Calculated properties

Crystal; Case; Theory; Remark; I_IR per cell (E ⊥ surface) [km/mol]
Si(100)-(2×1), with one H on each dimer atom; band of the bend of SiH bonded to three Si (2 modes per cell) at the reacting site after the step Si-H* + HfCp(NMe2)3 → Si-Hf(C5H5)(NMe2)2* + HNMe2, 1.2 nm² cell; DFT-PBEsol; "not checked against measurements; the product may have lower forms"; 0.2